Calculated properties

Crystal; Symmetry; Case; Theory; Remark; Result
LiTlCl4; C2/m, no. 12; atomically thin sheet, 2-layer stack; HSE06+D3; doubtful; m_h* (harmonic average over directions) 1.506 m₀
Cd2Si2PAs3; C2, no. 5; -; vdW-DF3-opt2; -; m_h* (harmonic average over directions) 0.122 m₀
Ca2ZnNAs; P21/m, no. 11; -; N12; -; m_h* (harmonic average over directions) 0.187 m₀
BeTl2GeTe4; I-42m, no. 121; -; r2SCAN meta-GGA; -; m_h* (harmonic average over directions) 0.585 m₀
Cd2Zn3S2Se3; Imm2, no. 44; -; r2SCAN meta-GGA; -; m_h* (harmonic average over directions) 0.353 m₀
Sc4Se3S3; C2/m, no. 12; -; rev-vdW-DF2; -; m_h* (harmonic average over directions) 0.453 m₀
CaMgZn2Se4; Amm2, no. 38; -; HSE06 hybrid DFT; doubtful; m_h* (harmonic average over directions) 0.669 m₀
K2AlGaSe4; C2; -; HSE06 hybrid DFT; -; "m_h* (harmonic average over directions) 1.268 m₀; alloy formation enthalpy from the C2/c parent compounds KGaSe2 and KAlSe2 1.804 meV atom⁻¹"
CoAsO4; C2/m, no. 12; -; r2SCAN meta-GGA; doubtful; m_h* (harmonic average over directions) 4.339 m₀
InAl4AsPSb3; Cm; -; DFT (PBEsol); doubtful; m_h* (harmonic average over directions) 0.178 m₀
SrSiV2O8; P-3, no. 147; -; r2SCAN meta-GGA; doubtful; m_h* (harmonic average over directions) 1.813 m₀
W3Se4STe; P1; -; rev-vdW-DF2; -; "m_h* (harmonic average over directions) 0.936 m₀; alloy formation enthalpy from the Cm parent compounds W3S5Te and W3Se5Te 1.946 meV atom⁻¹"
Al2InAs3; Cmc21, no. 36; -; HSE06 hybrid DFT; -; "m_h* (harmonic average over directions) 0.259 m₀; G_H 38.20 GPa; E_VRH 96.89 GPa; alloy formation enthalpy from the P63mc parent compounds InAs and AlAs -0.160 meV atom⁻¹; VRH Poisson's ratio 0.268; empirical-model Hv 5.768 GPa"
La2GdAl3F18; Immm; -; HISS; doubtful; m_h* (harmonic average over directions) 7.371 m₀
In3Al2NP4; Cm, no. 8; -; r2SCAN meta-GGA; doubtful; m_h* (harmonic average over directions) 0.254 m₀
Tl2MnSnCl6; R-3; -; HISS; not the ground state; "m_h* (harmonic average over directions) 0.522 m₀; maximum site-projected spin moment 4.595 μB"